AlP (F-43m) with Se on 3.12% of the P sites (7.6×10²⁰ cm⁻³), periodic array of neutral dopants, at the undoped r2SCAN lattice, no spin-orbit coupling | HSE06 on r2SCAN geometries (remark: this method missed its lab check) | calculated band-gap change ΔEg for jellium electron doping of the pure host to the same carrier concentration: -0.039 eV | electron optical effective mass (undoped host, same electron concentration, jellium background): 0.403 m_e | unscreened plasma energy Ep of the undoped host with an equal conduction-electron density on a uniform positive background: 1.61 eV
amorphous Ta3N5, reaction Ta-N + CH3OH → Ta-OCH3 + H-N of one molecule with one Ta-N bond, at one 1.98 Å bond picked for a low transition state, with the attacked Ta bonded to 5 N, and the leaving N to 3 Ta at angles of 95° and 159° to the bond | r2SCAN+rVV10 (remark: barely checked against measurements; a learned potential made the glass; other bonds change too; probably about 0.2 eV too low, to judge by coupled cluster on molecules; the search is unsure in glasses with a metal; the attacked bond doesn't fully break) | relative TS energy ΔETS (w.r.t. the gas-phase reactant and guest-free glass): 1.06 eV
clean NiSi(010) surface (indexed in Pnma with b as the shortest axis), C atom (bonded to H and 2 C, and to Si of the surface; one of 2 alike) of intact adsorbed CoCp(CO)2, adsorbate coverage of 0.89 per nm² | PBEsol ΔSCF on r2SCAN+rVV10 geometries (remark: its lab check passed, but had no case like this; the thin slab distorts; the surface is metastable, as it has a lower form; partly dissociated, with a bond stretched by over 18%) | C 1s BE (vs. EF, one-point calibration to experiment): 283.98 eV
the aqueous cleavage of the Si-Si bond of SiH(OSiH3)2-SiH3 (a cluster model of silicon's native oxide) by water (helped by NH3), 3 further explicit waters, etchant at 1 mol/L, associative path | r2SCAN-D4/SMD//B3LYP-D4 (remark: this method missed its lab check) | maximum Gibbs energy rise from the reactants or any minimum to a later transition state at 25 °C: 48.7 kJ/mol | log10 of the pseudo-first-order Eyring rate constant per bond in s⁻¹ at 25 °C and 1 mol/L etchant: 4.3
amorphous In-Ga oxide (In:Ga = 3:1), In atom (bonded to 6 O; to 5 O without the defect; 3.78 Å from the defect) at an O vacancy holding two H (charge +2; as one H on metal and a hydroxyl; the missing O was bonded to 3 In and 1 Ga; nearest metals Ga at 2.0 Å, In at 2.1 Å, In at 2.2 Å, In at 2.4 Å and In at 3.6 Å) | LAK on r2SCAN geometries (remark: such values missed their lab check, which had only other elements; a learned potential made the glass; the sign means little, as η is near 1) | C_Q(¹¹⁵In): -133 MHz
cubic BAs [F-43m, no. 216], titanium at an interstitial site, q = +1, 3 unpaired spins, without phonon-carrier scattering | r2SCAN + T-matrix and Boltzmann transport (remark: this method missed its lab check on dopants that give free carriers; leaves out scattering by the defect's spin or reorientation) | kL (300 K, defect conc. 1e17 cm⁻³): 1400 W/m-K | 300 K lattice thermal conductivity at a defect density of 1E18 cm-3: 1050 W/m-K | phonon thermal conductivity at 300 K and a defect density of 1 × 10¹⁹ cm⁻³: 395 W/m-K | lattice thermal conductivity at 300 K for a defect concentration of 1 × 10²⁰ cm⁻³: 128 W/m-K | phonon heat conductivity for 1 × 10²¹ defects per cubic centimeter at 300 K: 54.0 W/m-K
Si0.5Ge0.5(100)-(2×1), with one H on each dimer atom, reaction Si-H* + ZrCp(NMe2)3 → Si-Zr(C5H5)(NMe2)2* + HNMe2 (ligand exchange on a hydrogen-ended surface), 1.22 nm² cell | transition-state theory on ωB97M-V//r2SCAN+rVV10 (remark: not checked against measurements; a lower path may exist; one random arrangement of the alloy) | log₁₀ of the first-order rate constant for reaction from the adsorbed state, in s⁻¹, at 100 °C: 2.8 | log₁₀ of the first-order rate constant for reaction from the adsorbed state, in s⁻¹, at 200 °C: 4.8 | log₁₀ of the first-order rate constant for reaction from the adsorbed state, in s⁻¹, at 300 °C: 6.2 | log₁₀ of the first-order rate constant for reaction from the adsorbed state, in s⁻¹, at 400 °C: 7.1
amorphous SiO2 with 4.1 OH per nm², band of the Si-O stretch of OH bonded to Si (mixed with the motion of the slab's own bonds; the lower in wavenumber of 2 such; 2 modes per cell) at the reacting site after the step O-H* + O-HfBr3* → (O)2HfBr2* + HBr (earlier: HfBr4 binds at O-H and loses Br as HBr), 1.5 nm² cell | r2SCAN+rVV10 (remark: not checked against measurements; one small patch, and a learned potential made the glass; the product may have lower forms) | IR band intensity per simulation cell (electric field along the surface normal): 17 km/mol
HfSSe (Se-Hf-S from the bottom) on SnS2 bilayer in AbC AbC stacking, stacking listed bottom to top, anions in uppercase, layers strained to a common in-plane lattice constant | DFT (LDA) (remark: not checked against measurements) | valence band maximum with respect to the top-surface vacuum level: -5.819 eV | conduction band minimum relative to the top vacuum level: -5.430 eV
amorphous mixed oxide of indium, gallium and zinc in the atomic proportions 1:4:1, O atom (neighbours Ga at 1.89 Å (which has 5 O), Ga at 1.97 Å (5 O), Zn at 2.03 Å (4 O), In at 2.29 Å (5 O); 3.65 Å from the defect) at interstitial H (charge -1; as H on metal; nearest metals Ga at 1.8 Å, In at 1.9 Å, Ga at 2.2 Å, Ga at 3.2 Å and Ga at 3.3 Å) | r2SCAN ΔSCF (remark: not checked against measurements; a learned potential made the glass; usually not the lowest form at this charge; includes a lasting rearrangement of the glass; without the cell's charged background, about 0.2 eV higher per unit of positive charge) | core-electron binding energy shift ΔCEBE of O 1s from the O mean in the defect-free film: -0.68 eV
Pt monomer on Au(100) | transition-state theory on PBEsol with r2SCAN+rVV10's prefactor (remark: the same calculation in r2SCAN+rVV10 missed its lab check on barriers) | k_hop per path along the easiest direction (T = 25 °C): 2.7e-10 s⁻¹ | k_hop per path along the easiest direction (T = 100 °C): 7e-06 s⁻¹ | k_hop per path along the easiest direction (T = 250 °C): 0.75 s⁻¹ | k_hop per path along the easiest direction (T = 400 °C): 460 s⁻¹
Al3Os2 [I4/mmm, no. 139], free-standing 1.1 nm thick (110) film, 5-layer slab at 300 K, current in the [1-1-1] direction | PBEsol on rescaled r2SCAN geometries (remark: not checked against measurements) | ballistic conductance divided by width (Gb/W): 7.08 G₀/nm | area-normalized ballistic conductance: 0.500 ×10¹⁵ S/m² | Sharvin conductance per unit area relative to the bulk value: 1.61 | conductivity normalised by its bulk value at the same constant τ: 1.21
Hf-substituted Zn0.67Mg0.33O in the zinc blende structure, 4.17% of cation sites, charge-balanced by empty cation sites (4.17% of cation sites), zero pressure, one Zn28Mg16Hf2O48 SQS | r2SCAN+rVV10 | effective coordination number (ECN) of O: 3.8 | mean interatomic distance from O to its bonded neighbors: 1.966 Å
diffusion of the interstitial F along the Σ9 (221)[1-10] symmetric tilt grain boundary in CsCl-type RuAl | DFT-r2SCAN (remark: not checked against measurements) | ΔEm ([1-10]): 2.20 eV | ΔEm ([11-4]): 2.33 eV | excess migration barrier over bulk for the easiest direction: 2.08 eV | migration barrier in the easiest direction minus the bulk's, plus the segregation energy: -0.58 eV
amorphous mixed oxide of indium, gallium and zinc in the atomic proportions 2:3:1, O atom (neighbours Ga at 1.87 Å (which has 4 O), Ga at 1.93 Å (4 O), Ga at 1.94 Å (5 O); 2.69 Å from the defect) at an O vacancy (charge +2; the missing O was bonded to 1 In, 2 Ga and 1 Zn; nearest metals Zn at 2.2 Å, Ga at 2.3 Å, Ga at 2.3 Å, In at 2.5 Å and Ga at 3.3 Å), broadening of 1 eV, energy axis shifted so the ZnO peak matches experiment | r2SCAN with a full core hole (remark: such values missed their lab check; a learned potential made the glass; includes a lasting rearrangement of the glass) | photon energy at which the O K-edge absorption cross section first reaches 0.25 Mb: 532.74 eV | O K-edge XAS centroid (528–548 eV): 538.85 eV | photon energy of the 1st of 2 absorption maxima at the oxygen K edge: 535.2 eV | energy position of oxygen K-edge XANES peak 2 of 2: 538.8 eV
clean Rh(111) single-crystal surface, ordered monolayer of the carboxylic acid C11H5F17O2 (R-COOH → RCOO* + ½ H2, R = 1H,1H,2H,2H-perfluorodecyl), packing density 2.3 molecules/nm², 1 per supercell | optB88-vdW on rev-vdW-DF2 geometries (remark: not checked against measurements) | SAM formation energy per molecule vs the unfunctionalized surface and gas-phase precursor (negative if exothermic): -1.84 eV
amorphous In-Ga-Zn oxide (In:Ga:Zn = 2:1:2), interstitial H (charge -1; with two electrons trapped on metals) | DFT-r2SCAN (remark: not checked against measurements; a learned potential made the glass; with the core hole its sign may differ; most sites may ionize in a larger cell; some sites aren't minima in HSE06; most sites include a lasting rearrangement of the glass; most sites are probably less stable than at charge +1) | 1σ spread of the initial-state O 1s core-level shift over 30 defect sites, each averaged over O within 4 Å of the defect excluding hydroxyl O, referenced to the same atoms without the defect: 0.09 eV
bare AlN(10-10), C atom (in C6H14N; bonded to H, N and 2 C; one of 2 alike) of the adsorbed product of the step SiH3(NiPr2) → SiH3* + NiPr2*, coverage 1.08 per nm² | PBEsol ΔSCF on r2SCAN+rVV10 geometries (remark: its lab check passed, but had no case like this; the product may have lower forms) | BE(C 1s) relative to E_vac of the surface prior to adsorption (single-line experimental calibration): 290.71 eV
Nb-doped Σ3 (111)[1-10] symmetric tilt grain boundary of fcc Cu, solute concentration at the boundary of 1 atom/0.66 nm² | DFT-PBEsol (remark: the same calculation in r2SCAN missed its lab check) | segregation energy at the most stable site, relative to a substitutional site in bulk Cu (negative = favorable segregation): -0.01 eV
theta-Al2O3 [C2/m], interstitial H next to interstitial H, charge -1, spin 1/2, about C1 symmetry, nucleus: O with 3 Al at 1.76 to 1.86 Å, 2.34 Å from the atom with the most spin | DFT-HSE06 (remark: this charge is never the stable one) | Fermi contact hyperfine coupling a_iso of ¹⁷O: -31.1 MHz | electron–nuclear dipolar coupling constant T for ¹⁷O (A∥ = A_iso + 2T): -7.25 MHz | CQ(¹⁷O): 3.76 MHz | quadrupole asymmetry parameter: 0.10 | N↑ − N↓ in the atom's Voronoi cell: 0.041 electrons | s-orbital spin population in the atom's PAW sphere: 0.004 electrons
alpha-PbO2-type polymorph of TiO2 with 1 scandium and 1 vanadium co-substituted for titanium in every 16 formula units, most favorable arrangement found, P1 symmetry, no external stress | HSE06 on r2SCAN+rVV10 geometries (remark: not checked against measurements; the α-PbO2-type cell's phonons weren't tested) | calculated energy gap: 3.7 eV
4H-SiC(0001), with one OH on each top Si atom, recoil ejection of H from the surface, T = 0 K, cell area A = 0.98 nm², outward recoil ⊥ surface, outermost H bound to 1 surface O | r2SCAN+rVV10 on r2SCAN geometries (remark: not checked against measurements) | energy to remove a neutral H atom to infinity without relaxation: 5.37 eV
RuTi [Pm-3m], cleavage on the (111) plane, cut between atomic planes 0.89 Å apart, with Ti outermost on one side and Ru on the other | r2SCAN+rVV10 on r2SCAN geometries (remark: not checked against measurements; r2SCAN probably overstates the clean faces' magnetism) | relaxed cleavage energy (sum over both faces, 1×1 cell): 6.83 J/m² | sum of the unrelaxed surface energies of the two cleavage faces (γ1 + γ2): 7.29 J/m² | critical stress σc for rigid cleavage, estimated at the r²SCAN peak-stress opening: 40.4 GPa
monoclinic HfO2 [P2_1/c, no. 14], sulfur–magnesium complex (S(O)–Mg(Hf)), charge +2, at a 3-fold site of O, C1 symmetry, local vibrational mode: the highest of 2, mainly a stretch of O-S | DFT-r2SCAN | fractional contribution to the kinetic energy of the mode from one oxygen atom located 1.57 Å from the defect sulfur: 0.68 | kinetic energy distribution (KED) fraction for the S atom in the defect: 0.27
TiSi [Pnma, no. 62], antisite disorder, long-range order parameter S = 0.90 (S = 1 fully ordered, S = 0 fully random), ferromagnetic starting moments | LDA on PBEsol geometries (remark: relaxed without spin) | magnetic moment magnitude averaged over atoms: 0.00 μB | highest absolute value of the atom-resolved magnetic moments mi: 0.00 μB
bare β-Si3N4(0001), etch step SF6(g) → F (on 1 Si) + SF5 (on 1 N and 1 Si) (SF6 breaking its S-F bond), 1.50 nm² cell | r2SCAN+rVV10 (remark: not checked against measurements; the surface is metastable, as it has a lower form) | reactant adsorption energy (negative if bound): -0.25 eV | relative energy of the product (separated reactants = 0): -4.44 eV
amorphous Ga-Zn mixed oxide with a molar Ga-to-Zn ratio of 1:5, O atom (bonded to 1 Ga and 3 Zn; 3.32 Å from the defect) at interstitial H (charge -1; as a hydroxyl; nearest metals Zn at 2.2 Å, Zn at 2.3 Å, Zn at 2.3 Å, Zn at 2.4 Å and Zn at 2.5 Å) | DFT-r2SCAN (remark: such values missed their lab check; a learned potential made the glass; it may ionize in a larger cell; metals trap two of the electrons, and in HSE06 such forms are almost never as stable as charge +1) | ¹⁷O C_Q: 3.26 MHz | η (EFG): 0.83
clean (110) facet of NiAl, ordered monolayer of the amine C18H39N (R-NH2 → RNH2*, R = octadecyl), packing density 4.33 molecules/nm², 1 per supercell | r2SCAN+rVV10 on rev-vdW-DF2 geometries (remark: not checked against measurements) | SAM formation energy per molecule vs the unfunctionalized surface and gas-phase precursor (negative if exothermic): -2.27 eV | bare-surface work function Φ0: 4.90 eV
Nb [Im-3m, no. 229], ruthenium–vacancy pair moving on the niobium sublattice, path: the lowest for long-range travel | DFT-PBEsol (remark: a loosely converged saddle; an unconfirmed saddle) | Em: 1.63 eV
regular As-As bond with an added O atom near the Al2O3/As-terminated In0.5Ga0.5As(001) interface, d = 1.2 Å into In0.5Ga0.5As, interface 1: upper As-term. In0.5Ga0.5As(001)/Al2O3 | TASK (remark: one site in one model; shallow levels aren't counted; the passivant doesn't stay bonded at the defect; the defect moves or rebonds away from this site) | thermodynamically stable charge state for all Fermi levels in the In0.5Ga0.5As gap: -2 e
P21/c HfO2 with 3.12% of the cations replaced by Sr and 3.12% by Mo, zero pressure, one Hf30SrMoO64 SQS | DFT-PBEsol (remark: not checked against measurements) | ΔE relative to the polar Pca2_1 phase: -50.3 meV per formula unit
amorphous In-Ga mixed oxide with a molar In-to-Ga ratio of 1:2, O atom (neighbours In at 2.06 Å (which has 6 O), In at 2.10 Å (5 O), In at 2.31 Å (6 O); 3.85 Å from the defect) at an O vacancy holding one H (charge 0; as H on metal; the missing O was bonded to 1 In and 2 Ga; nearest metals Ga at 1.8 Å, Ga at 1.9 Å, In at 2.5 Å, In at 3.3 Å and Ga at 3.4 Å) | HSE06 on r2SCAN geometries (remark: a learned potential made the glass; this form is never the stable one in HSE06) | s-orbital spin population in the atom's PAW sphere: 0.005 electrons | spin-up minus spin-down p occupancy of the atom's PAW sphere: 0.053 electrons